HSE06 hybrid DFT gives CsKP3 (Fmmm) a calculated VBM–CBM gap of 1.3 eV.